Simulation summary

LAK on r²SCAN geometries run on InGaZnO4 in the amorphous state, O atom (bonded to 3 In; 3.43 Å from the defect) at an O vacancy holding two H (charge +2; as one H on metal and a hydroxyl; the missing O was bonded to 1 In, 1 Ga and 1 Zn; nearest metals Zn at 1.9 Å, Ga at 2.0 Å, In at 2.5 Å, Ga at 2.7 Å and Ga at 3.1 Å) (remark: such values missed their lab check; a learned potential made the glass) finished: ¹⁷O NMR quadrupolar coupling parameter C_Q = 4.39 MHz
HSE06 ΔSCF on r²SCAN+rVV10 geometries run on (101) face of alpha-cristobalite SiO2 carrying 4.9 hydroxyls per square nanometre as single silanols, surface O atom (bonded to H and Si, and to Al of the adsorbate; level with the adsorbate-free surface's top heavy atom) beside the adsorbed product of the step O-AlMe(OiPr)* + H → O-Al(OiPr)* + CH4 (earlier: AlMe2(OiPr) monomer binds at O-H and loses Me as CH4), coverage 0.61 per nm² (remark: its lab check passed, but had no case like this; the product may have lower forms) finished: binding energy E_b of the oxygen 1s level with respect to the vacuum level of the surface without adsorbates (calibrated to one measured line) = 539.85 eV, ΔBE(O 1s) vs. the substrate peak = 1.90 eV
r²SCAN+rVV10//rev-vdW-DF2 run on reaction Ru(acac)3* + H* → Ru(acac)2* + Hacac* on Ru(10-11), Hacac: acetylacetone (enol), acac: acetylacetonate (remark: the same calculation in rev-vdW-DF2 missed its lab check; close to its periodic image, so may depend on the cell's size; the saddle is only one stage's, and another may be higher; the barrier may be far too high, as the path may not begin at the reactant's lowest pose; DFT didn't follow the whole path) finished: transition-state energy relative to the separately adsorbed reactants = 1.97 eV
HSE06 ΔSCF on r²SCAN+rVV10 geometries run on Si(100)-(2×1), with one F on each dimer atom, C atom (in C7H5CoO2; bonded to H, 2 C and Co; one of 5 alike) of reacted CoCp(CO)2 (inserted into a surface Si-Si bond), coverage 0.85 per nm² (remark: not checked against measurements; other products may be lower) finished: core-level C 1s binding-energy shift (relative to C bonded to H, 2 C and Co in gaseous CoCp(CO)2) = -0.26 eV
RPA@PBEsol//r²SCAN+rVV10 run on SiH3(NMe2) adsorbed on amorphous HfO2 with 6.7 OH per nm², coverage 0.84 per nm², intact (remark: not checked against measurements; one small patch, and a learned potential made the glass) finished: electronic adsorption energy ΔE_ads, exothermic negative = -0.83 eV
RPBE//rev-vdW-DF2 run on reaction Cu(acac)* + O* → Cu(CH3C(O)CHC(CH2)O)* + OH* on Cu(111), acac: acetylacetonate finished: transition-state energy relative to the separately adsorbed reactants = 1.28 eV
transition-state theory on rev-vdW-DF2//r²SCAN+rVV10 run on clean molybdenum (110) surface, bis(ethylbenzene)molybdenum adsorbed on a full inhibitor layer of butanal (bound by butanal → C4H7O* + ½ H2; 5.9 per nm²), 1.54 nm² cell (remark: not checked against measurements; with estimated vibrations) finished: base-10 logarithm of the rate constant for desorption of the intact molecule in s⁻¹ at 150 °C = 12.9
r²SCAN+rVV10 run on otherwise clean Ge(001)-2×1 with an in-plane strain of −3.0%, reaction Cl* + H* → HCl(g) (recombinative desorption) at neighbouring atoms of two dimers in one row (Ge-Cl and Ge-H), 2.41 nm² cell (remark: this method missed its lab check on barriers; a state with two lone dangling bonds may have a lower, spin-polarized form) finished: E_a = 1.29 eV, E_a,rev (from adsorbed products) = 0.00 eV, overall activation energy, largest rise from any state to a later one, with desorption included = 1.72 eV